Calculated properties

formula & space group & system & theory & d$_{max}$ from S to its first coordination shell [Å] & out-of-plane strain normal to (001) [%] \\
\hline
monoclinic S$_{8}$Sn$_{2}$TiZr & P2/m & +0.8% (001) biaxial strain & PBE+D3(BJ) & 2.632 & -0.656 \\